{"compound": "ilmenite-type MgSnO3", "method": "HISS", "theoretical E_g (HISS) [eV]": 5.55, "theoretical smallest vertical gap relative to the band gap E_g, both from HISS [eV]": 0.24, "measured": "MgSnO3 (phase not stated): optical gap 3.38 eV (film, direct allowed, spray-deposited from 1:1 Mg:Sn solution, annealed at 500 C, Tauc plot)"}